Computed values

Within RPBE//rev-vdW-DF2, Ta(HBr)NBr3* on the N-terminated ε-TaN(10-11) surface (remark: the same calculation in rev-vdW-DF2 missed its lab check; some starts fell apart, so it may be short-lived) is found to have a formation energy relative to Ta(s), HBr(g), NH3(g) and H2(g) of -5.14 eV. the reactant complex of the gas-phase reaction HfCpCl3 + SiH3OH → Hf(OSiH3)CpCl2 + HCl (singlet; second reactant: a molecular model of a lone silanol, in its smallest model; surface modeled: silica) was studied in ωB97X-D3(BJ), where its S_rel (298 K, 1 bar, separated reactants as zero) equals -181.2 J/(mol K) and its Σq_Hirshfeld (atoms of reactant 1) equals -0.12 e. Within LAK on r2SCAN geometries, an O atom (bonded to 2 In and 1 Zn; 1.58 Å from the defect) at interstitial H (charge +1; as a hydroxyl; nearest metals In at 2.5 Å, In at 2.7 Å, In at 2.8 Å, Zn at 2.8 Å and In at 2.9 Å) in a-InGaZnO (In:Ga:Zn = 2:1:2) (remark: such values missed their lab check; a learned potential made the glass; includes a lasting rearrangement of the glass; the sign means little, as η is near 1) is found to have a NQCC C_Q for ¹⁷O of 4.26 MHz. Carbon incorporated on the silicon sublattice in low quartz (SiO2) (total magnetic moment 1 μB for q = +1 and 0 μB for q = 0) was studied in HSE06, where its (+/0) charge transition level above the VBM equals 0.82 eV and its (+/0) charge transition level below the CBM equals 7.00 eV. Within PBEsol ΔSCF on r2SCAN geometries, a boron substitutional paired with an interstitial copper atom in Si (charge 0, atom: B with 4 Si at 2.06 to 2.16 Å and 1 Cu at 2.10 Å, part of the defect) (remark: such values missed their lab check, which had only other elements; one k-point can split like atoms by about 0.3 eV) is found to have a B 1s core-level shift with respect to B_Si in the -1 charge state of 0.79 eV. Within transition-state theory on r2SCAN+rVV10, bis(ethylcyclopentadienyl)ruthenium adsorbed on a full inhibitor layer of bis(dimethylamino)dimethylsilane (bound by SiMe2(NMe2)2 + H* → SiC4H12N* + C2H7N; 1.4 per nm²) on Cu2O(100) with 5.6 bridging OH per nm² (a model of copper's native oxide) (1.43 nm² cell) (remark: not checked against measurements; with estimated vibrations) is found to have an activation energy of non-dissociative desorption at 250 °C (Arrhenius) of 0.75 eV, a log10 of the desorption prefactor of the molecularly adsorbed species in s⁻¹ at 250 °C of 18.2, a log10 of the rate coefficient for molecular desorption in s⁻¹ at 150 °C of 9.3, a log10 of the rate coefficient for molecular desorption in s⁻¹ at 250 °C of 11.0 and a log10 of the rate coefficient for molecular desorption in s⁻¹ at 350 °C of 12.2. the gas-phase ion-pair formation e⁻ + Sc(OMe)2 → Sc(OMe)⁺ + OCH3⁻ + e⁻ was studied in ωB97M-V//ωB97X-D3(BJ) (remark: not checked against measurements; unsure, as CCSD(T) disagrees), where its thermodynamic threshold energy at 0 K equals 9.14 eV. Within RPBE + Boltzmann transport with electron-phonon scattering, YCd3 (Fm-3m) (remark: the same calculation in r2SCAN missed its lab check on Hall coefficients for a constant mean free path) is found to have a low-field Hall coefficient R_0 at T = 295 K of -5.02 ×10⁻¹⁰ m³/C and a lattice-scattering-limited Hall mobility at 295 K of 30 cm² V⁻¹ s⁻¹. Within r2SCAN-D4/SMD//B3LYP-D4, the aqueous cleavage of the Si-O bond of SiH(OSiH3)2-OSiH3 (a cluster model of hydrogen silsesquioxane) by water (helped by H3PO4) (explicit solvation by 3 further H2O, 1 mol dm⁻³ etchant, by an associative mechanism) (remark: this method missed its lab check) is found to have a ΔG of the reactant complex vs. separated reactants (25 °C) of 26.0 kJ/mol, a ΔG of TS1 for Si-O bond formation at 25 °C with respect to the separate reactants of 69.3 kJ/mol, a relative Gibbs energy of the intermediate adduct (25 °C, separated reactants taken as zero) of 65.6 kJ/mol, a ΔG‡ of TS2 (Si–O scission with 2 H transfers, 25 °C) measured from the separated reactants of 65.5 kJ/mol and a relative free energy of the product complex (PC) at 25 °C, with the sum of the isolated reactants set to zero of 23.8 kJ/mol. Within ωB97M-V/SMD//B3LYP-D4 with no outer waters, [TeOF(OH)4]⁻ in aqueous solution (octahedrally coordinated, singlet spin state) is found to have an intrinsic atomic orbital partial charge on tellurium of 2.82 e, an IAO partial charge on coordinated F of -0.66 e, an average IAO charge per hydroxide ligand of -0.50 e, an intrinsic atomic orbital (IAO) partial charge of the oxo ligand of -1.14 e and an IAO partial charge of the most positively charged hydrogen atom of 0.411 e. Within binary-encounter-Bethe (BEB) theory on Hartree-Fock orbitals with an ωB97M-V threshold, gaseous ZnEtI (name: ethyliodozinc) (remark: not checked against measurements) is found to have a total EI cross section (70 eV) of 13.6 Å², a total EI cross section (100 eV) of 12.9 Å², a total EI cross section (200 eV) of 10.1 Å², a total EI cross section (500 eV) of 6.04 Å² and a total EI cross section (1000 eV) of 3.74 Å². Within PBE0-D3(BJ), the gas-phase reaction TiI4 + H2S → TiI3(SH) + HI is found to have a magnitude of the imaginary vibrational frequency at the first-order saddle point of 262 cm^-1, a transition-state S-H bond length (bond being broken) of 1.746 angstrom, a transition-state Ti-I bond length (bond being broken) of 3.271 angstrom, a length of the incipient I-H bond at the first-order saddle point of 1.803 angstrom and a length of the incipient Ti-S bond at the first-order saddle point of 2.404 angstrom. Within r2SCAN+rVV10//rev-vdW-DF2, the reaction Ru(C2H5)Cp(CO)2* + O* → Ru(C2H4)Cp(CO)2* + OH* on Ru(0001) precovered with 7.5 O per nm² (slab cell with a surface area of 1.59 nm²) (remark: the same calculation in rev-vdW-DF2 missed its lab check on clean surfaces' barriers; the clean surface's cell may differ in width) is found to have a transition-state energy relative to that on the clean surface, both referenced to the gas phase of 1.84 eV. Within RPBE//r2SCAN+rVV10, the removal of one surface atom as H2O(g) on rutile-type TiO2(110) slab with 3.5 HBr per nm² adsorbed on its originally bare surface (1.15 nm² slab cell) (remark: not checked against measurements; an upper bound; sensitive to the slab's thickness) is found to have an energy of removal at the most favourable site found, using surface ligands where any are needed of 1.13 eV. Ta_W in freestanding 1L WSe2 (2H phase, biaxial strain ε = +2%) was studied in r2SCAN+rVV10 (remark: not checked against measurements), where its neutral-defect formation energy versus bcc Ta and bcc W equals -0.88 eV. An O atom (bonded to 3 In; 2.85 Å from the defect) at interstitial H (charge +1; as a hydroxyl; nearest metals Ga at 2.4 Å, In at 2.5 Å, Ga at 2.5 Å, In at 2.5 Å and In at 2.6 Å) in amorphous In-Ga oxide (In:Ga = 3:1) was studied in r²SCAN (remark: such values missed their lab check; a learned potential made the glass; the structure isn't a minimum in HSE06), where its NQCC C_Q for ¹⁷O equals 6.22 MHz and its electric field gradient asymmetry parameter equals 0.24.